Computed values

[RPBE//rev-vdW-DF2] reaction Rh(acac)(cod)* → Rh(cod)* + acac* on Rh(111) precovered with 7.6 O per nm², 1.57 nm² cell, acac: acetylacetonate, cod: 1,5-cyclooctadiene (remark: the layer has a lower arrangement that the search missed; the layer rearranges into a higher form than its reference, and a lower one may exist; the search may have missed a lower arrangement of the layer; the clean surface's value is doubtful): transition-state energy relative to that on the clean surface, both referenced to the gas phase = 1.91 eV
[r2SCAN+rVV10//rev-vdW-DF2] reaction Ir(CH2CHCHCH2)(Cp)* → Ir(CH2CHCHCH2)* + (Cp)* on Ir(211) precovered with 7.7 NH per nm², 1.82 nm² cell (remark: the same calculation in rev-vdW-DF2 missed its lab check on clean surfaces' barriers; the clean surface was searched harder than the layer; the clean surface's value is doubtful): transition-state energy relative to that on the clean surface, both referenced to the gas phase = 3.58 eV